Simulation summary

We ran r²SCAN+rVV10 on Br5Ca2Fr3I2 in No. 139 and found that its mean Bader effective charge QB of Fr is 0.85 e, its mean Bader effective charge QB of Ca is 1.55 e, its mean Bader effective charge QB of I is -0.80 e and its mean Bader effective charge QB of Br is -0.81 e.

We ran r2SCAN meta-GGA on Ga2NiTi3 in No. 123 and found that its ρλ product along the least favorable axis is 32.2 ×10⁻¹⁶ Ω m².

When technetium(II) bromide in No. 12 is calculated with r²SCAN+rVV10, the E(VB) − E(VB−1) is 0.77 eV.

We ran r²SCAN+rVV10 on C28H24N4O14S6 in No. 2 and found that its number of 2p electrons per carbon atom in filled states is 2.7, its C 2p-band center vs. VBM (occupied states) is -5.31 eV, its number of 1s electrons per hydrogen atom in filled states is 0.6, its H 1s-band center vs. VBM (occupied states) is -6.02 eV, its number of 2p electrons per oxygen atom in filled states is 4.5 and its O 2p-band center vs. VBM (occupied states) is -4.12 eV.

When Li3Pa3USe8 in R-3m is calculated with r2SCAN meta-GGA, the density of states at the Fermi level is 0.37 per eV per atom.

When CaCo2Si3 in Cmcm is calculated with r2SCAN meta-GGA, the second-order elastic constant C11 is 209 GPa, the second-order elastic constant C12 is 117 GPa, the second-order elastic constant C13 is 62.2 GPa, the second-order elastic constant C22 is 264 GPa, the second-order elastic constant C23 is 86.4 GPa and the second-order elastic constant C33 is 310 GPa.

When GaPd2Te in No. 14 is calculated with r2SCAN meta-GGA, the mean Bader atomic volume of palladium is 18.3 Å³, the mean Bader atomic volume of gallium is 13.6 Å³ and the mean Bader atomic volume of tellurium is 25.9 Å³.

We ran r2SCAN meta-GGA on CeF6Tl in No. 225 and found that its electron DOS effective mass is 34 mₑ, its effective density of states in the conduction band at 300 K is 5e+21 cm^-3, its energy separation to the next conduction band of the same spin is 0.24 eV, its energy separation to the opposite-spin conduction band minimum is 0.08 eV, its mh is 3.4 mₑ and its density-of-states mass md* for holes is 1.6 mₑ.

We ran HSE06 hybrid DFT on CrNaO8S2 in No. 147 and found that its calculated band-gap energy is 5.02 eV.

We ran r2SCAN meta-GGA on NiPt4Rh3 in No. 139 and found that its orbital-resolved DOS at EF for Ni 3d (eV⁻¹ per Ni atom) is 1.37, its orbital-resolved DOS at EF for Rh 4d (eV⁻¹ per Rh atom) is 1.37 and its orbital-resolved DOS at EF for Pt 5d (eV⁻¹ per Pt atom) is 0.94.

When H2O4TbY in No. 6 is calculated with r2SCAN meta-GGA, the E(VB) − E(VB−1) is 0.37 eV.

When ScCoZn11 in C2/m is calculated with r2SCAN meta-GGA, the mean atomic volume is 14.3 Å^3/atom.

When CuHfMoZr in No. 216 is calculated with r2SCAN meta-GGA (remark: metallic, and in good metals electrons carry most of the heat), the Wiedemann–Franz estimate of κe at T = 300 K is 39 W/(m·K), the B/G ratio is 2.50, the longitudinal wave velocity is 4.77 km/s, the transverse wave speed cT is 2.43 km/s, the average sound velocity is 2.73 km/s, the θ_Debye is 312 K and the κph,min is 0.79 W/(m·K).

We ran r²SCAN+rVV10 on molybdic oxide in No. 7 and found that its first-order pressure coefficient of the electronic gap is 181 meV/GPa, its calculated bandgap volume deformation potential αV is -4.96 eV, its calculated direct band gap deformation potential ∂Eg,dir/∂ln V is -4.93 eV and its inverse volume compressibility is 27.4 GPa.

When CrNO5Ta2 in No. 65 is calculated with r²SCAN+U, the mean atomic volume is 11.2 Å^3/atom.

When AgCa2O3 in No. 12 is calculated with r2SCAN meta-GGA, the second-order elastic constant C44 is 46.8 GPa, the second-order elastic constant C55 is 60.0 GPa, the second-order elastic constant C66 is 60.5 GPa, the second-order elastic constant C15 is -41.0 GPa, the second-order elastic constant C25 is -7.5 GPa and the second-order elastic constant C35 is -18.0 GPa.

When C6N4S2Cl2 in P21/c is calculated with r²SCAN+rVV10, the magnitude of CQ(Cl) is 73.1 MHz and the Cl NQR frequency ν_NQR (highest line) is 36.7 MHz.

We ran r²SCAN+rVV10 on AgCaLaSeTe2 in No. 63 and found that its mean Bader effective charge QB of Ag is 0.03 e, its mean Bader effective charge QB of Ca is 1.52 e, its mean Bader effective charge QB of La is 1.74 e, its mean Bader effective charge QB of Te is -1.07 e and its mean Bader effective charge QB of Se is -1.15 e.

When BaSi(PO4)2 in C2/m is calculated with GW (G0W0 from r²SCAN), the calculated direct band gap is 8.89 eV, the quasiparticle weight at the valence band maximum is 0.82, the Z_CBM is 0.88, the calculated band gap with SOC is 8.82 eV and the calculated minimum direct band gap with spin-orbit coupling is 8.89 eV.

We ran r2SCAN meta-GGA on C5HfZr5 in No. 12 and found that its ρλ product along the least favorable axis is 28.8 ×10⁻¹⁶ Ω m².

When α-GeTe in R3m is calculated with r²SCAN+rVV10, the conduction-band effective mass is 0.17 mₑ.

We ran r2SCAN meta-GGA on AgNa2O12P4 in No. 15 and found that its energy above the hull (EAH) is 0.0 meV/atom, its E_coh is 4.90 eV atom⁻¹ and its theoretical density is 3.00 g/cm3.

When IrRh2RuSe8 in No. 10 is calculated with r2SCAN meta-GGA, the unscreened free-electron (Drude) plasma energy is 3.22 eV, the lowest bare plasma energy over all polarisations is 3.11 eV, the lowest plasmon energy ħω_pl is 21.71 eV, the αs (opaque sample) is 55 %, the visible transmittance T_vis at a film thickness of 10 nm is 25 % and the bandwidth of hyperbolic dispersion is 0.00 eV.

We ran r²SCAN+rVV10 shifted to the HSE06 gap on C15H12ClF2N3O3 in P-1 and found that its calculated blueshift of the absorption onset from the bandgap is 0.03 eV, its absorption threshold for vertical transitions at α = 10 μm⁻¹ is 3.04 eV, its direct absorption coefficient at 589 nm is 0.00 per μm and its η_max of an ideal 0.5 μm thick solar cell (direct transitions only) is 11.3 %.